Simulation summary

Calculations on gaseous WHF5 with PBE0-D3(BJ) yield a permanent dipole moment of 0.64 D, a HOMO level of -10.31 eV, a calculated H-L gap of 6.16 eV, a zero-point vibrational energy of 54.7 kJ/mol, a standard entropy S° at 298 K of 357 J/(mol K) and a harmonic vibrational frequency of the most intense IR band of 705 cm⁻¹.
With HSE06 hybrid DFT, we obtain for interstitial Cl in amorphous In-Ga oxide (In:Ga = 1:2) (at a site where it rests at charge -1 as a chloride ion, with Cl bonded to Ga at 2.38 Å, In at 2.55 Å, In at 2.75 Å, Fermi level at the conduction band minimum, against ½Cl2) (remark: a learned potential made the glass; not checked against measurements; one site in one model; includes a lasting rearrangement of the glass) an energy required to form the defect in charge state -1 of -0.52 eV.
With PBE0-D3(BJ)/SMD//B3LYP-D4, we obtain for the aqueous cleavage of the Hf-N bond of Hf(NH2)3-NHHf(NH2)3 (a cluster model of a nitrogen-rich nitride of Hf) by acid hydrolysis with H3O⁺ (3 further explicit waters, etchant at 1 mol/L, hydrolysis) (remark: this method missed its lab check; includes the metal's uptake of water; the metal may hold too few waters; forms with a further bridge, which can be much lower, were left out) a free energy of the pre-reaction complex with respect to the isolated reactants at 25 °C of -459.6 kJ/mol, a relative Gibbs free energy of the Hf–N cleavage TS at 25 °C (separated reactants = 0) of -429.3 kJ/mol and a free energy of the product complex with respect to the isolated reactants at 25 °C of -447.8 kJ/mol.
Calculations on nitrogen substituting for oxygen in amorphous indium gallium oxide with In:Ga = 1:1 (parent site O, CN = 3: Ga (1.83 Å), In (2.09 Å), In (2.10 Å)) with HISS (remark: a learned potential made the glass; not checked against measurements, and a related check on crystals missed; a single hole may be bound too weakly; one site in one model; includes a lasting rearrangement of the glass) yield a donor level (+/0) below Ec of 2.75 eV and a donor level (+/0) above Ev of 0.75 eV.
With transition-state theory on r²SCAN-D4//PBE0-D3(BJ), we obtain for the gas-phase reaction B(NiPr2)3 → B(NHiPr)(NiPr2)2 + propene (remark: not checked against measurements) a common logarithm of the unimolecular rate coefficient in the high-pressure limit (s⁻¹), 200 °C of -17.1, a common logarithm of the unimolecular rate coefficient in the high-pressure limit (s⁻¹), 300 °C of -11.7 and a common logarithm of the unimolecular rate coefficient in the high-pressure limit (s⁻¹), 400 °C of -7.8.
With r²SCAN+rVV10, we obtain for BaSnO3 (perovskite) ((001) epitaxial film at a biaxial misfit strain of -3%, I4/mcm phase) (remark: not checked against measurements) a mean distance between barium and its coordinating neighbours of 2.856 Å, a shortest bond distance involving barium of 2.783 Å, an ECoN(Ba) of 11.4, a largest deviation of Ba from its ideal lattice site of 0.00 Å, a mean distance between tin and its coordinating neighbours of 2.034 Å and a shortest bond distance involving tin of 2.007 Å.
Calculations on the gas-phase dissociative ionization e⁻ + CH2C≡CH → C2H + CH2⁺ + 2 e⁻ (parent molecule: propargyl radical) with B2GP-PLYP-D3(BJ)//ωB97X-D3(BJ) (remark: not checked against measurements) yield a thermochemical onset at 0 K of 16.59 eV.
With LAK on r²SCAN geometries, we obtain for an O atom (bonded to 1 In and 3 Zn; 3.05 Å from the defect) at an O vacancy (charge +2; the missing O was bonded to 1 In and 2 Ga; nearest metals Ga at 2.4 Å, Zn at 2.7 Å, Ga at 2.7 Å, In at 2.8 Å and Zn at 2.8 Å) in a-InGaZnO4 (cooling rate 3 K/ps) (remark: such values missed their lab check; a learned potential made the glass; the sign means little, as η is near 1) a ¹⁷O quadrupolar coupling constant C_Q of -3.13 MHz.
With RPBE//rev-vdW-DF2, we obtain for the decomposition of surface-bound CH3CH(CH3)CHC(CH3)CH3 to surface-bound CH3C(CH3)CHC(CH3)CH3 and hydrogen adatom on Ru(10-11) (remark: not checked against measurements) a ΔE_rxn (species adsorbed separately) of -0.04 eV.
With PBE0-D3(BJ), we obtain for the gas-phase reaction Bi(NH2)3 → Bi(NH2)2 + NH2 (remark: not checked against measurements) an enthalpy of bond dissociation at 298 K of 238.9 kJ/mol and a ΔS_rxn at 298 K and 1 bar of 165 J/(mol K).
With PBEsol ΔSCF on r²SCAN+rVV10 geometries, we obtain for an O atom (in H2O4Ru; bonded to H and Ru, and to Si of the surface; one of 2 alike) of reacted RuO4 (split into Ru (on Si), 2 × OH (with H from the slab, on Si) and 2 × O (on Si)) on Si(111), with one H on each top Si atom (coverage 0.87 per nm²) (remark: its lab check passed, but had no case like this; other products may be lower) an O 1s core ionization energy (relative to the vacuum level of the surface with no adsorbate, calibrated using one experimental peak) of 537.55 eV.
Calculations on Pca2₁ ZrO2 with 6.25% Co on cation sites, compensated by vacancies on 3.12% of O sites (zero stress, one Zr30Co2O62 special quasirandom structure (SQS)) with HSE06 hybrid DFT (remark: not checked against measurements) yield a calculated E_gap (counting any defect levels) of 4.32 eV.
Calculations on an H atom (neighbours Zn at 1.71 Å (which has 4 O), Zn at 1.75 Å (3 O); nearest O at 2.42 and 2.52 Å) at interstitial H (charge 0; as H on metal; nearest metals Zn at 1.7 Å, Zn at 1.7 Å, Zn at 2.4 Å, Ga at 3.0 Å and Ga at 3.3 Å) in amorphous Ga-Zn oxide (Ga:Zn = 1:5) with HSE06 on r²SCAN geometries (remark: a learned potential made the glass; this form is never the stable one in HSE06) yield an isotropic hyperfine constant A_iso of ¹H of 690 MHz, a weakest principal hyperfine coupling to the hydrogen-1 nucleus of 687 MHz, a principal hyperfine parameter Aii of ¹H (second largest in magnitude) of 689 MHz and a largest-magnitude principal value of the ¹H hyperfine tensor of 693 MHz.
With a collision-limit estimate on ωB97M(2)//PBE0-D3(BJ), we obtain for the gas-phase reaction PFCl2 → PCl2 + F (remark: not checked against measurements) an upper-limit estimate of log10(k∞ / s⁻¹) at T = 200 °C of -36.6, an upper-limit estimate of log10(k∞ / s⁻¹) at T = 300 °C of -27.2 and an upper-limit estimate of log10(k∞ / s⁻¹) at T = 400 °C of -20.6.
Calculations on one H2O molecule in amorphous Y2O3 network (static structure, most stable location in one simulation box, center-to-nearest-atom distance in undisturbed glass: 2.17 Å, shortest contact: H···O 1.32 Å) with r²SCAN+rVV10 (remark: a learned potential made the glass; for the intact gas, which may also react with the glass) yield a 7th highest harmonic vibrational wavenumber of the guest in the rigid glass of 440 cm⁻¹, a 8th highest harmonic vibrational wavenumber of the guest in the rigid glass of 350 cm⁻¹ and a 9th highest harmonic vibrational wavenumber of the guest in the rigid glass of 290 cm⁻¹.
With binary-encounter-Bethe (BEB) theory on Hartree-Fock orbitals with an ωB97M-V threshold, we obtain for gaseous SiFCl2 (name: dichlorofluorosilyl radical) (remark: not checked against measurements) a σ_ion (total, electron impact, 10 eV) of 0.0556 Å², a σ_ion (total, electron impact, 12 eV) of 0.245 Å², a σ_ion (total, electron impact, 15 eV) of 0.897 Å², a σ_ion (total, electron impact, 20 eV) of 2.91 Å², a σ_ion (total, electron impact, 30 eV) of 5.97 Å² and a σ_ion (total, electron impact, 50 eV) of 8.60 Å².